First-principles data

Within optB86b-vdW, InB4PAs4 in I-4 (remark: doubtful: it includes the strain energy of another functional's geometry) is found to have a ΔEf of 0.06 eV atom⁻¹.
Within r2SCAN+rVV10, BaPtZnIn intermetallic in R3m (remark: doubtful: it includes the strain energy of another functional's geometry) is found to have a ΔEf of -0.63 eV atom⁻¹.
Within HSE06 hybrid DFT, Zr2MoPd intermetallic in P4/mmm is found to have a ΔEf of -0.46 eV atom⁻¹.
Within DFT-LDA, SrSnWO6 in P312 (remark: doubtful: it includes the strain energy of another functional's geometry) is found to have a ΔEf of -2.57 eV atom⁻¹.
Ca3MgO4 in Pmmm was studied in r2SCAN+D4 (remark: doubtful: it includes the strain energy of another functional's geometry), where its ΔEf equals -3.14 eV atom⁻¹.
VTi3Si2Ge2 in Pm was studied in r2SCAN meta-GGA, where its ΔEf equals -0.58 eV atom⁻¹.
Within HSE06+D3(BJ), Pt3S4O2 in R3 is found to have a ΔEf of -0.41 eV atom⁻¹.
zirconium vanadium sulfide (ZrVS4) in Cm was studied in DFT-LDA, where its ΔEf equals -1.41 eV atom⁻¹.
CdIn2SiAs4 in I-42m was studied in HSE06 hybrid DFT, where its ΔEf equals -0.28 eV atom⁻¹.
nickel palladium silicide (Ni2PdSi2) in P4/mbm was studied in DFT-LDA, where its ΔEf equals -0.62 eV atom⁻¹.
Within PET-OMat-S (machine-learned potential), Mg5ScPd3Zn3 in Imm2 is found to have a ΔEf of -0.45 eV atom⁻¹.
ordered Si0.5Ge0.5O2 in Cm was studied in MACE-MPA-0+D3(BJ) (machine-learned potential), where its ΔEf equals -2.38 eV atom⁻¹.